formula; symmetry; method; shear modulus [GPa]; Young's modulus [GPa]; experiment
MoB; I41/amd; r²SCAN; 216.9; 533; Young's modulus = 345 GPa (α, 298 K)
tetragonal Ti5VCrBi; No. 123; r²SCAN; 28; 76; -
CuFe2Au2F14; P-1; r²SCAN+rVV10; 16; 39; -
orthorhombic Ca2SiO4; No. 33; r²SCAN; 45; 116; Ca2SiO4 (phase not stated): Young's modulus = 140 GPa
GeSb6I2; P-3m1; r²SCAN+rVV10; 15; 38; -
tetragonal Ca2GaPN4; No. 82; r²SCAN; 65; 168; -
Ag2MgI4; I-42m; r²SCAN; 5; 14; -
rhombohedral W4CrCo6Si; No. 166; PBEsol; 176; 445; -
triclinic K2Nb3SbO11; No. 2; r²SCAN; 96; 242; -
orthorhombic CsTiF5; No. 62; r²SCAN+rVV10; 10; 27; -
Co3Pt2O7; P3; r²SCAN; 106; 276; -
MnAs2; Pnnm; PBEsol; 99; 243; -
HBO2; Pca21; r²SCAN; 91; 197; -
Mo2O5; C2/c; r²SCAN+U; 38; 93; -
TaFe3; P4/mmm; r²SCAN; 97; 249; -
orthorhombic YNiSn3; No. 57; r²SCAN; 43; 108; -